Computed values

According to PET-MAD-S 1.6 (machine-learned potential), the (100) surface of ScAu8Ag2 (C2/m) (7.1 Å film) has a surface energy of 1.02 J/m2.
According to rev-vdW-DF2, the (10-10) surface of La2Rh3Zn (P63/mmc) (14.5 Å film) (remark: doubtful: it includes the strain energy of another functional's geometry) has a surface energy of 1.47 J/m2.
At the HSE06 level, a BaO$_3$Ti(001) slab (C2/m) (6.0 Å thin film) shows a surface energy of 0.76 J/m2.
According to PBEsol, an O$_4$TaY(100) slab (Pmn2$_1$) (5.3 Å thin film) has a surface energy of 1.13 J/m2.